scalar-relativistic LDA gives a pair of neutral Kr and Ta atoms in vacuum (lowest electronic state found, relative to the separate atoms) (remark: not checked against measurements; lacks spin-orbit coupling, which matters here) a pair interaction energy at an interatomic distance of 3 Å of -0.127 eV, a pair interaction energy at an interatomic distance of 3.25 Å of -0.128 eV and a pair interaction energy at an interatomic distance of 3.5 Å of -0.115 eV. scalar-relativistic ωB97M-V predicts that a pair of neutral H and Rh atoms in vacuum (lowest electronic state found, relative to the separate atoms) (remark: not checked against measurements) has a pair interaction energy at an interatomic distance of 0.05 Å of 8504.1 eV, a pair interaction energy at an interatomic distance of 0.07 Å of 5315.7 eV, a pair interaction energy at an interatomic distance of 0.1 Å of 3100.2 eV, a pair interaction energy at an interatomic distance of 0.125 Å of 2143.9 eV, a pair interaction energy at an interatomic distance of 0.15 Å of 1554.3 eV and a pair interaction energy at an interatomic distance of 0.2 Å of 910.2 eV. scalar-relativistic Hartree-Fock predicts that an isolated pair of neutral Tc and Cs atoms (lowest electronic state found, relative to the separate atoms) (remark: not checked against measurements) has a pair interaction energy at an interatomic distance of 2.4 Å of 2.945 eV and a pair interaction energy at an interatomic distance of 2.6 Å of 2.039 eV. scalar-relativistic MP2 gives a pair of neutral B and Tl atoms in vacuum (lowest electronic state found, relative to the separate atoms) (remark: not checked against measurements) a pair interaction energy at an interatomic distance of 0.6 Å of 391.1 eV and a pair interaction energy at an interatomic distance of 0.7 Å of 229.4 eV. scalar-relativistic r2SCAN predicts that an isolated pair of neutral Mg and As atoms (lowest electronic state found, relative to the separate atoms) (remark: not checked against measurements) has a pair interaction energy at an interatomic distance of 0.2 Å of 7590.8 eV, a pair interaction energy at an interatomic distance of 0.25 Å of 4782.2 eV, a pair interaction energy at an interatomic distance of 0.3 Å of 3131.3 eV, a pair interaction energy at an interatomic distance of 0.35 Å of 2122.3 eV, a pair interaction energy at an interatomic distance of 0.4 Å of 1484.6 eV and a pair interaction energy at an interatomic distance of 0.45 Å of 1072.8 eV. scalar-relativistic LDA predicts that a pair of neutral Cl and Pt atoms in vacuum (lowest electronic state found, relative to the separate atoms) (remark: not checked against measurements) has a pair interaction energy at an interatomic distance of 0.3 Å of 7698.9 eV, a pair interaction energy at an interatomic distance of 0.35 Å of 5164.4 eV, a pair interaction energy at an interatomic distance of 0.4 Å of 3574.6 eV, a pair interaction energy at an interatomic distance of 0.45 Å of 2523.5 eV, a pair interaction energy at an interatomic distance of 0.5 Å of 1820.7 eV and a pair interaction energy at an interatomic distance of 0.6 Å of 1012.0 eV. scalar-relativistic CCSD(T) gives an isolated pair of neutral Br and Rh atoms (lowest electronic state found, relative to the separate atoms) (remark: not checked against measurements) a pair interaction energy at an interatomic distance of 1.6 Å of 7.970 eV, a pair interaction energy at an interatomic distance of 1.8 Å of 0.826 eV, a pair interaction energy at an interatomic distance of 2 Å of -1.967 eV and a pair interaction energy at an interatomic distance of 2.2 Å of -2.916 eV. scalar-relativistic ωB97M-V gives an isolated pair of neutral Sc and In atoms (lowest electronic state found, relative to the separate atoms) (remark: not checked against measurements) a pair interaction energy at an interatomic distance of 1.3 Å of 48.11 eV, a pair interaction energy at an interatomic distance of 1.4 Å of 33.18 eV, a pair interaction energy at an interatomic distance of 1.5 Å of 22.80 eV, a pair interaction energy at an interatomic distance of 1.6 Å of 15.71 eV, a pair interaction energy at an interatomic distance of 1.8 Å of 7.496 eV and a pair interaction energy at an interatomic distance of 2 Å of 3.449 eV. scalar-relativistic PBE0 predicts that a pair of neutral H and Pd atoms in vacuum (lowest electronic state found, relative to the separate atoms) (remark: not checked against measurements) has a pair interaction energy at an interatomic distance of 1.2 Å of -0.915 eV and a pair interaction energy at an interatomic distance of 1.3 Å of -1.809 eV. scalar-relativistic Hartree-Fock predicts that a pair of neutral B and Mn atoms in vacuum (lowest electronic state found, relative to the separate atoms) (remark: not checked against measurements) has a pair interaction energy at an interatomic distance of 0.1 Å of 9067.9 eV, a pair interaction energy at an interatomic distance of 0.125 Å of 6351.4 eV, a pair interaction energy at an interatomic distance of 0.15 Å of 4662.8 eV, a pair interaction energy at an interatomic distance of 0.2 Å of 2712.0 eV, a pair interaction energy at an interatomic distance of 0.25 Å of 1681.4 eV and a pair interaction energy at an interatomic distance of 0.3 Å of 1100.1 eV. scalar-relativistic r2SCAN gives a pair of neutral N and Cd atoms in vacuum (lowest electronic state found, relative to the separate atoms) (remark: not checked against measurements) a pair interaction energy at an interatomic distance of 0.45 Å of 943.6 eV, a pair interaction energy at an interatomic distance of 0.5 Å of 699.9 eV, a pair interaction energy at an interatomic distance of 0.6 Å of 386.8 eV, a pair interaction energy at an interatomic distance of 0.7 Å of 220.4 eV, a pair interaction energy at an interatomic distance of 0.8 Å of 131.2 eV and a pair interaction energy at an interatomic distance of 0.9 Å of 80.98 eV. scalar-relativistic Hartree-Fock predicts that a pair of neutral Rb and I atoms in vacuum (lowest electronic state found, relative to the separate atoms) (remark: not checked against measurements) has a pair interaction energy at an interatomic distance of 0.3 Å of 11418.6 eV, a pair interaction energy at an interatomic distance of 0.35 Å of 7829.7 eV, a pair interaction energy at an interatomic distance of 0.4 Å of 5404.2 eV, a pair interaction energy at an interatomic distance of 0.45 Å of 3847.4 eV, a pair interaction energy at an interatomic distance of 0.5 Å of 2837.3 eV and a pair interaction energy at an interatomic distance of 0.6 Å of 1658.9 eV. scalar-relativistic r2SCAN gives an isolated pair of neutral In and Hg atoms (lowest electronic state found, relative to the separate atoms) (remark: not checked against measurements) a pair interaction energy at an interatomic distance of 2.6 Å of -0.150 eV and a pair interaction energy at an interatomic distance of 2.8 Å of -0.301 eV. scalar-relativistic LDA predicts that an isolated pair of neutral Zr and Pd atoms (lowest electronic state found, relative to the separate atoms) (remark: not checked against measurements) has a pair interaction energy at an interatomic distance of 2.2 Å of -4.577 eV. scalar-relativistic PBE0 predicts that a pair of neutral Br and Cs atoms in vacuum (lowest electronic state found, relative to the separate atoms) (remark: not checked against measurements) has a pair interaction energy at an interatomic distance of 0.3 Å of 11136.3 eV, a pair interaction energy at an interatomic distance of 0.35 Å of 7597.7 eV, a pair interaction energy at an interatomic distance of 0.4 Å of 5237.6 eV, a pair interaction energy at an interatomic distance of 0.45 Å of 3710.3 eV, a pair interaction energy at an interatomic distance of 0.5 Å of 2725.5 eV and a pair interaction energy at an interatomic distance of 0.6 Å of 1580.5 eV. scalar-relativistic CCSD(T) gives an isolated pair of neutral B and Cr atoms (lowest electronic state found, relative to the separate atoms) (remark: not checked against measurements) a pair interaction energy at an interatomic distance of 0.1 Å of 8768.3 eV, a pair interaction energy at an interatomic distance of 0.125 Å of 6150.1 eV, a pair interaction energy at an interatomic distance of 0.15 Å of 4526.5 eV, a pair interaction energy at an interatomic distance of 0.2 Å of 2650.9 eV, a pair interaction energy at an interatomic distance of 0.25 Å of 1651.4 eV and a pair interaction energy at an interatomic distance of 0.3 Å of 1082.0 eV. scalar-relativistic MP2 gives a pair of neutral K and Nb atoms in vacuum (lowest electronic state found, relative to the separate atoms) (remark: not checked against measurements) a pair interaction energy at an interatomic distance of 0.8 Å of 317.4 eV, a pair interaction energy at an interatomic distance of 0.9 Å of 198.7 eV, a pair interaction energy at an interatomic distance of 1 Å of 128.3 eV, a pair interaction energy at an interatomic distance of 1.1 Å of 85.59 eV, a pair interaction energy at an interatomic distance of 1.2 Å of 57.17 eV and a pair interaction energy at an interatomic distance of 1.3 Å of 38.52 eV. scalar-relativistic Hartree-Fock predicts that an isolated pair of neutral Cd and Re atoms (lowest electronic state found, relative to the separate atoms) (remark: not checked against measurements; lacks spin-orbit coupling, which matters here) has a pair interaction energy at an interatomic distance of 1.1 Å of 174.9 eV, a pair interaction energy at an interatomic distance of 1.2 Å of 115.9 eV, a pair interaction energy at an interatomic distance of 1.3 Å of 78.75 eV, a pair interaction energy at an interatomic distance of 1.4 Å of 54.79 eV, a pair interaction energy at an interatomic distance of 1.5 Å of 38.42 eV and a pair interaction energy at an interatomic distance of 1.6 Å of 26.94 eV. scalar-relativistic LDA predicts that a system of two uncharged Hg atoms in free space (lowest electronic state found, relative to the separate atoms) (remark: not checked against measurements) has a pair interaction energy at an interatomic distance of 1.6 Å of 31.89 eV, a pair interaction energy at an interatomic distance of 1.8 Å of 13.38 eV, a pair interaction energy at an interatomic distance of 2 Å of 5.381 eV, a pair interaction energy at an interatomic distance of 2.2 Å of 1.978 eV, a pair interaction energy at an interatomic distance of 2.4 Å of 0.570 eV and a pair interaction energy at an interatomic distance of 2.6 Å of 0.017 eV. scalar-relativistic ωB97M-V predicts that a pair of neutral Al and Sn atoms in vacuum (lowest electronic state found, relative to the separate atoms) (remark: not checked against measurements) has a pair interaction energy at an interatomic distance of 0.6 Å of 714.4 eV, a pair interaction energy at an interatomic distance of 0.7 Å of 444.5 eV, a pair interaction energy at an interatomic distance of 0.8 Å of 277.9 eV, a pair interaction energy at an interatomic distance of 0.9 Å of 171.8 eV, a pair interaction energy at an interatomic distance of 1 Å of 108.5 eV and a pair interaction energy at an interatomic distance of 1.1 Å of 70.19 eV. scalar-relativistic LDA gives a pair of neutral Li and As atoms in vacuum (lowest electronic state found, relative to the separate atoms) (remark: not checked against measurements) a pair interaction energy at an interatomic distance of 0.8 Å of 47.97 eV, a pair interaction energy at an interatomic distance of 0.9 Å of 30.29 eV, a pair interaction energy at an interatomic distance of 1 Å of 19.79 eV, a pair interaction energy at an interatomic distance of 1.1 Å of 13.26 eV, a pair interaction energy at an interatomic distance of 1.2 Å of 8.993 eV and a pair interaction energy at an interatomic distance of 1.3 Å of 6.100 eV. scalar-relativistic PBE0 predicts that a pair of neutral Al and Pb atoms in vacuum (lowest electronic state found, relative to the separate atoms) (remark: not checked against measurements; lacks spin-orbit coupling, which matters here) has a pair interaction energy at an interatomic distance of 1 Å of 134.8 eV, a pair interaction energy at an interatomic distance of 1.1 Å of 86.92 eV, a pair interaction energy at an interatomic distance of 1.2 Å of 57.13 eV, a pair interaction energy at an interatomic distance of 1.3 Å of 38.10 eV, a pair interaction energy at an interatomic distance of 1.4 Å of 25.56 eV and a pair interaction energy at an interatomic distance of 1.5 Å of 17.08 eV. scalar-relativistic CCSD(T) predicts that an isolated pair of neutral Fe and Cd atoms (lowest electronic state found, relative to the separate atoms) (remark: not checked against measurements; less sure, as one determinant describes the pair poorly) has a pair interaction energy at an interatomic distance of 0.5 Å of 1985.0 eV, a pair interaction energy at an interatomic distance of 1.3 Å of 42.54 eV and a pair interaction energy at an interatomic distance of 2.6 Å of 0.752 eV. scalar-relativistic ωB97M-V predicts that an isolated pair of neutral He and Sc atoms (lowest electronic state found, relative to the separate atoms) (remark: not checked against measurements) has a pair interaction energy at an interatomic distance of 0.05 Å of 8562.9 eV, a pair interaction energy at an interatomic distance of 0.07 Å of 5458.8 eV, a pair interaction energy at an interatomic distance of 0.1 Å of 3252.6 eV, a pair interaction energy at an interatomic distance of 0.125 Å of 2303.0 eV, a pair interaction energy at an interatomic distance of 0.15 Å of 1717.9 eV and a pair interaction energy at an interatomic distance of 0.2 Å of 1057.7 eV. scalar-relativistic ωB97M-V predicts that a pair of neutral Sb and Os atoms in vacuum (lowest electronic state found, relative to the separate atoms) (remark: not checked against measurements) has a pair interaction energy at an interatomic distance of 0.4 Å of 8419.8 eV, a pair interaction energy at an interatomic distance of 0.45 Å of 5839.4 eV, a pair interaction energy at an interatomic distance of 0.5 Å of 4185.0 eV, a pair interaction energy at an interatomic distance of 0.6 Å of 2305.5 eV, a pair interaction energy at an interatomic distance of 0.7 Å of 1323.4 eV and a pair interaction energy at an interatomic distance of 0.8 Å of 781.3 eV. scalar-relativistic PBE0 gives a pair of neutral Br and Os atoms in vacuum (lowest electronic state found, relative to the separate atoms) (remark: not checked against measurements) a pair interaction energy at an interatomic distance of 0.35 Å of 9065.6 eV, a pair interaction energy at an interatomic distance of 0.4 Å of 6214.7 eV, a pair interaction energy at an interatomic distance of 0.45 Å of 4385.9 eV, a pair interaction energy at an interatomic distance of 0.5 Å of 3132.4 eV, a pair interaction energy at an interatomic distance of 0.6 Å of 1638.3 eV and a pair interaction energy at an interatomic distance of 0.7 Å of 921.5 eV. scalar-relativistic r2SCAN predicts that a pair of neutral C and Al atoms in vacuum (lowest electronic state found, relative to the separate atoms) (remark: not checked against measurements) has a pair interaction energy at an interatomic distance of 0.3 Å of 866.4 eV, a pair interaction energy at an interatomic distance of 0.35 Å of 608.2 eV, a pair interaction energy at an interatomic distance of 0.4 Å of 433.8 eV, a pair interaction energy at an interatomic distance of 0.45 Å of 314.5 eV, a pair interaction energy at an interatomic distance of 0.5 Å of 231.9 eV and a pair interaction energy at an interatomic distance of 0.6 Å of 132.8 eV. scalar-relativistic PBE0 predicts that a pair of neutral N and Na atoms in vacuum (lowest electronic state found, relative to the separate atoms) (remark: not checked against measurements) has a pair interaction energy at an interatomic distance of 0.3 Å of 844.4 eV, a pair interaction energy at an interatomic distance of 0.35 Å of 591.2 eV, a pair interaction energy at an interatomic distance of 0.4 Å of 420.0 eV, a pair interaction energy at an interatomic distance of 0.45 Å of 302.9 eV, a pair interaction energy at an interatomic distance of 0.5 Å of 221.2 eV and a pair interaction energy at an interatomic distance of 0.6 Å of 123.2 eV. scalar-relativistic ωB97M-V predicts that an isolated pair of neutral Ti atoms (lowest electronic state found, relative to the separate atoms) (remark: not checked against measurements) has a pair interaction energy at an interatomic distance of 0.5 Å of 942.6 eV, a pair interaction energy at an interatomic distance of 0.6 Å of 536.9 eV, a pair interaction energy at an interatomic distance of 0.7 Å of 292.7 eV, a pair interaction energy at an interatomic distance of 0.8 Å of 168.7 eV, a pair interaction energy at an interatomic distance of 0.9 Å of 105.9 eV and a pair interaction energy at an interatomic distance of 1 Å of 64.76 eV. scalar-relativistic Hartree-Fock predicts that an isolated pair of neutral S and Ta atoms (lowest electronic state found, relative to the separate atoms) (remark: not checked against measurements) has a pair interaction energy at an interatomic distance of 0.6 Å of 880.5 eV, a pair interaction energy at an interatomic distance of 0.7 Å of 520.9 eV and a pair interaction energy at an interatomic distance of 0.8 Å of 323.5 eV. scalar-relativistic LDA predicts that an isolated pair of neutral Na and Ta atoms (lowest electronic state found, relative to the separate atoms) (remark: not checked against measurements) has a pair interaction energy at an interatomic distance of 0.6 Å of 629.9 eV, a pair interaction energy at an interatomic distance of 0.7 Å of 358.1 eV and a pair interaction energy at an interatomic distance of 0.8 Å of 215.9 eV. scalar-relativistic ωB97M-V predicts that an isolated pair of neutral Al and Mo atoms (lowest electronic state found, relative to the separate atoms) (remark: not checked against measurements) has a pair interaction energy at an interatomic distance of 0.2 Å of 10088.1 eV, a pair interaction energy at an interatomic distance of 0.25 Å of 6192.5 eV, a pair interaction energy at an interatomic distance of 0.3 Å of 4037.4 eV, a pair interaction energy at an interatomic distance of 0.35 Å of 2782.4 eV, a pair interaction energy at an interatomic distance of 0.4 Å of 2003.3 eV and a pair interaction energy at an interatomic distance of 0.45 Å of 1467.2 eV.